DFT results

DFT (PBEsol) gives Mg2 Pd1 in I4/mmm, #139 (lattice fixed to that of Ti2Pd) a computed electronic band gap of 0.00 eV.

AM05 predicts that Br1 Cs1 F2 in R-3m, #166 has a computed electronic band gap of 3.16 eV.